PdNi2Zn [P4/mmm] by PET-OMat-S (machine-learned potential) (remark: without LO-TO splitting) => ω$_{max}$(Γ) 246 cm-1
tetragonal Nb$_{2}$Co$_{2}$GaBi [I-42d, tetragonal] by HSE12s (remark: without LO-TO splitting) => ω$_{max}$(Γ) 291 cm-1
orthorhombic Ag$_{2}$HgSiS$_{2}$Se$_{2}$ [Fmm2, orthorhombic] by SevenNet-0+D3(BJ) (machine-learned potential) (remark: without LO-TO splitting) => ω$_{max}$(Γ) 473 cm-1
rhombohedral Sr$_{3}$Bi$_{2}$S$_{6}$ [R-3m, rhombohedral] by MACE-MPA-0+D3(BJ) (machine-learned potential) (remark: without LO-TO splitting) => ω$_{max}$(Γ) 285 cm-1
monoclinic Fe$_{3}$Pt$_{8}$ [C2/m, monoclinic] by SevenNet-l3i5 (machine-learned potential) (remark: without LO-TO splitting) => ω$_{max}$(Γ) 188 cm-1
tetragonal BeMg$_{4}$Te$_{5}$ [I-4, tetragonal] by r²SCAN (remark: without LO-TO splitting) => ω$_{max}$(Γ) 401 cm-1
cubic BeHg$_{3}$S$_{4}$ [P-43m, cubic] by PBEsol (remark: without LO-TO splitting) => ω$_{max}$(Γ) 480 cm-1
trigonal YFe$_{2}$C$_{6}$ [P-31m, trigonal] by PBEsol (remark: without LO-TO splitting) => ω$_{max}$(Γ) 1171 cm-1
tetragonal Ca$_{2}$MgPd$_{4}$Ga$_{3}$ [P-4m2, tetragonal] by PET-OMat-S (machine-learned potential) (remark: without LO-TO splitting) => ω$_{max}$(Γ) 253 cm-1
hexagonal Mn$_{6}$NiBi$_{2}$ [P-62m, hexagonal] by PBEsol (remark: not the ground state; without LO-TO splitting) => ω$_{max}$(Γ) 250 cm-1
rhombohedral SrLi$_{2}$Au$_{2}$Al$_{2}$ [R-3m, rhombohedral] by PET-OMat-S (machine-learned potential) (remark: without LO-TO splitting) => ω$_{max}$(Γ) 337 cm-1
PtS [P42/mmc], -0.75% biaxial strain in the (001) plane by GFN1-xTB (tight binding) (remark: doubtful: it relaxed to a cell whose proportions differ from the given one's by over 8%; without LO-TO splitting) => ω$_{max}$(Γ) 369 cm-1
tetragonal Pb$_{2}$SnTiO$_{6}$ [P4mm, tetragonal] by PBEsol (remark: without LO-TO splitting) => ω$_{max}$(Γ) 749 cm-1
TaFe4Au [F-43m] by PBEsol (remark: without LO-TO splitting) => ω$_{max}$(Γ) 351 cm-1
monoclinic ZnSn$_{2}$O$_{5}$ [C2/c, monoclinic] by MACE-MPA-0 (machine-learned potential) (remark: without LO-TO splitting) => ω$_{max}$(Γ) 695 cm-1
tetragonal Ac$_{2}$HfN$_{2}$Se$_{2}$ [I4/mmm, tetragonal] by SevenNet-0 (machine-learned potential) (remark: without LO-TO splitting) => ω$_{max}$(Γ) 440 cm-1